DFT results

crystal & symmetry & system & functional & result \\
\hline
Sn2HfTiO6 & Fm-3m & - & PBEsol & calculated smallest direct gap 1.709 eV \\
HfNb$_{5}$C$_{5}$ & Cm & - & PET-OMat-S (machine-learned potential) & lowest optical phonon at the zone centre (negative if imaginary) 159.5 cm⁻¹ \\
Mn$_{3}$PtZn$_{4}$ & Cmmm & - & PBEsol & density of states within about 0.2 eV of the Fermi level 0.650 states/eV per atom; spin polarisation near the Fermi level -48.48 %; largest spin moment on one atom 3.088 μB \\
SiC$_{3}$ & Imm2 & - & PBEsol & calculated smallest direct gap 1.049 eV \\
Al$_{3}$As$_{2}$Sb & P3m1 & under biaxial strain of +1.5% in the (10-10) plane, other dimensions fixed & PBEsol & lowest optical phonon at the zone centre (negative if imaginary) 52.75 cm⁻¹ \\
HfVO$_{4}$ & P2$_{1}$/c & - & HSE06 & magnetic moment 0.17 μB per atom \\
In3GaSe2S2 & P3m1 & +3% biaxial strain in the (0001) plane, other dimensions held & PBE+D3(BJ) & electron effective mass 0.20 electron masses \\
CaBiS$_{2}$F & P4/nmm & - & PBE+D3(BJ) & formation energy -1.89 eV per atom \\
ordered Sr$_{0.5}$Ca$_{0.5}$TiO$_{3}$ & Cmcm & -0.75% equibiaxial strain in (010) & PBEsol & energy relative to the unstrained cell 1.340 meV/atom; mean in-plane stress, positive in tension -2.236 GPa \\
NbMoS4 & - & sheet & GFN1-xTB (tight binding) & density of states within about 0.2 eV of the Fermi level 0.829 states/eV per atom; mean in-plane Young's modulus of the sheet 66.01 N/m \\
Sn$_{5}$C$_{3}$Ge$_{2}$ & R3m & - & PET-OMAD-S (machine-learned potential) & volume 20.3 Å³ per atom \\
manganese selenide & R-3m & -1% equibiaxial strain in (0001) & vdW-DF & largest spin moment on one atom 4.337 μB \\